Computed values

At the r2SCAN level, Mo2IrO6 (P-3m1) (at 7.5 GPa) (remark: not the ground state) shows a ΔV/V of -2.380 %. At the r2SCAN level, ordered Mg0.5Zn0.5Se (P3m1, no. 156) (+3% uniaxial strain along [0001]) shows an electron band mass of 0.16 m_0. At the PBEsol level, the Au-Ag-Cu-In compound Au2AgCu2In (P3m1, no. 156) shows a density of electronic states g(E) within roughly 0.2 eV on either side of the Fermi level of 0.292 states/eV per atom. At the r2SCAN level, Ga5AlN2As4 (Cm, no. 8) (+3% uniaxial strain along [001]) shows a cell length a of 15.74 angstrom, a b lattice parameter of 3.750 angstrom, a length of lattice vector c of 7.805 angstrom, a ρ of 5.226 g/cm3, an average distance from each atom to its closest neighbor of 2.175 angstrom and a minimum distance from As to its nearest neighbors of 2.378 angstrom. According to PET-OMat-S (machine-learned potential), TiVF6 (titanium vanadium fluoride) (I4/mmm, no. 139) has a mean atomic volume of 15.8 Å3/atom. According to r2SCAN, the Co-Pt-Ni-Al compound Co2PtNi2Al5 (Amm2, no. 38) has a calculated electronic band gap of 0.00 eV. According to r2SCAN, WO3 (tungsten oxide) (P6_322, no. 182) (on the lattice of TeO3) has an average distance from each atom to its closest neighbor of 1.895 angstrom and a ⟨dNN⟩ (W site, 6-fold coordination) of 1.895 angstrom. According to BLYP+D3, LuAgS2 (lutetium silver sulfide) (I4_1md, no. 109) (remark: doubtful) has a direction-averaged hole mass mh (harmonic mean) of 0.508 m_0. At the PET-OMat-S (machine-learned potential) level, Ni2CuSb (nickel copper antimonide) (P4/mmm, no. 123) shows a frequency of the lowest Γ-point optical mode (negative values denote imaginary frequencies) of 118.9 cm⁻¹. At the PBEsol level, Sc2O3 (scandium oxide) (Pbca, no. 61) (+3.6% biaxial strain in the (100) plane, other dimensions held) (remark: doubtful) shows a direction-averaged hole mass mh (harmonic mean) of 1.504 m_0. At the PET-OMat-S (machine-learned potential) level, Pb2Cd3S3Se2 (R3m, no. 160) shows a formation energy per atom of -0.52 eV atom⁻¹. At the HSE06 level, the Ba-Ag-Cd-Al compound Ba2AgCd4Al3 (P-4m2, no. 115) shows a mean atomic volume of 26.5 Å3/atom. According to HSE03, UCu2P2O10 (C2/m, no. 12) (+2% biaxial strain in the (010) plane) has a calculated smallest valence-to-conduction band gap at the same k-point of 3.573 eV and a highest spin magnetic moment among all atomic sites of 0.785 Bohr magnetons. According to PET-OMat-S (machine-learned potential), Ru4IrRhSi2 (ruthenium iridium rhodium silicide) (P-4m2, no. 115) has a frequency of the lowest Γ-point optical mode (negative values denote imaginary frequencies) of -168.8 cm⁻¹. At the r2SCAN level, RhCo3C (rhodium cobalt carbide) (Pm-3m, no. 221) (on the lattice of RhCo3N) shows a density of electronic states g(E) within roughly 0.2 eV on either side of the Fermi level of 0.823 states/eV per atom, a spin polarization near the Fermi level of -68.99 % and a highest spin magnetic moment among all atomic sites of 1.818 Bohr magnetons. At the LDA (VWN) level, CsMnSb (cesium manganese antimonide) (P4/nmm, no. 129) shows a calculated smallest valence-to-conduction band gap at the same k-point of 0.495 eV.